Computed values

Sn2Sb2Te5(010) slab in Cm, 6.2 Å thick film
functional: DFT (PBEsol)
electron affinity (EA): 3.8 eV

InAl2BP4 in P3m1, (11-20) surface, 5.6 Å film
functional: DFT-LDA
electron affinity (EA): 4.9 eV

delafossite AgInO2(11-20) slab in R-3m, 8.2 Å thick film
functional: LAK
electron affinity (EA): 4.3 eV

Sr2Ca2Bi2O(100) slab in Imm2, 9.6 Å thick film
functional: PBE+D3
electron affinity (EA): 1.8 eV

ordered Hf0.5Zr0.5O2(100) slab in Pmmn, 7.1 Å thick film
functional: DFT (PBEsol)
electron affinity (EA): 2.3 eV

ordered Ge0.25Si0.75(100) slab in Pmn21, d_slab = 7.8 Å, hydrogen termination
functional: r2SCAN meta-GGA
electron affinity (EA): 3.0 eV

Si3H in P-3m1, sheet, 1 layer
functional: DFT-LDA
electron affinity (EA): 4.0 eV

KNbS2(11-20) slab in P63/mmc, 6.8 Å thick film
functional: HSE06@PBE
remark: doubtful: the step to a band edge, which was taken from another method's bands, may not hold here
electron affinity (EA): 2.1 eV

TiS2(110) slab in I-42d, 9.6 Å thick film
functional: DFT (PBE)
remark: doubtful: the cells may differ in a second way, such as a distortion that only some of them made, so their differences needn't come from the stated change
electron affinity (EA): 5.3 eV

Ga2TeSe in R3m, sheet, 1 layer
functional: revPBE+D3(BJ)
remark: doubtful
electron affinity (EA): 3.7 eV

WSSe, sheet
functional: HSEsol
remark: doubtful
electron affinity (EA): 3.1 eV

OsSe2, (001) film, about 9 Å thick
functional: DFT (PBE)
electron affinity (EA): 4.5 eV

PtS2 in P-3m1, sheet, 2-layer
functional: PBE+D3(BJ)
electron affinity (EA): 4.8 eV

ZrO2, (100) film, about 8 Å thick, with S for the outermost O
functional: r2SCAN+rVV10
electron affinity (EA): 5.2 eV

NaSnP(11-20) slab in P63mc, 3.9 Å thick film
functional: DFT (PBE)
electron affinity (EA): 3.1 eV

InAlO3(10-10) slab in P63/mmc, 8.5 Å thick film
functional: DFT (PBEsol)
electron affinity (EA): 4.4 eV

scheelite-type ZrGeO4(001) slab, 8.0 Å thick film
functional: DFT (PBE)
electron affinity (EA): 3.8 eV

Sc2Sb2SeTe5 in Cm, (010) surface, 4.0 Å film
functional: DFT (PBEsol)
electron affinity (EA): 4.1 eV

rhombohedral BiI3, sheet, 1 monolayer
functional: DFT-LDA
electron affinity (EA): 4.1 eV

Li2NbBiO6(11-20) slab in R-3, 5.2 Å thick film
functional: BLYP
electron affinity (EA): 5.3 eV

tetragonal BaO2(001) slab, 13.8 Å thick film
functional: DFT-LDA
electron affinity (EA): 2.5 eV

Zn5S4Te in I-4m2, (100) surface, 5.9 Å film
functional: r2SCAN meta-GGA
electron affinity (EA): 3.5 eV

2H-AlP(10-10) slab, 10.0 Å thick film
functional: r2SCAN meta-GGA
electron affinity (EA): 3.7 eV

orthorhombic MgGeN2(100) slab, 13.9 Å thick film
functional: DFT-LDA
electron affinity (EA): 3.7 eV